Calculated properties

| Compound | Space group | Method | Remark | Energy of mixing ΔE_mix (reference states: MgGeO₃ and MgTiO₃, both in space group R3̄) [meV per atom] |
|---|---|---|---|---|
| Mg2TiGeO6 | R3 | RPBE | doubtful: it includes the strain energy of another functional's geometry | 23.38 |